First-principles data

According to r²SCAN, CuAg6 (#12) has a reflectivity at 450 nm of 71 %, a reflectivity at 550 nm of 89 %, a reflectivity at 633 nm of 96 % and a reflectivity at 650 nm of 96 %.
At the r²SCAN level, ZnGaF6 (R-3) shows a first-order pressure coefficient of the electronic gap of -9.4 meV/GPa, a calculated slope of E_g versus the natural logarithm of volume of 0.32 eV, a calculated direct-gap volume deformation potential a_V of 0.83 eV, a d(log moment)/d(log volume) of 0.02 and a bulk modulus under hydrostatic loading of 33.6 GPa.